Calculated properties

Calculations on an interstitial O atom beneath the Mo3Si(110) surface with Si termination (the most weakly bound atom of an adsorbed layer of 10.3 O atoms/nm² (7 per cell), with the others left on the surface, most stable site 2.15 to 4.3 Å deep) with RPBE on rescaled rev-vdW-DF2 geometries (remark: the same calculation in rev-vdW-DF2 missed its lab check on pure metals) yield an energy relative to the O adatom of 3.23 eV.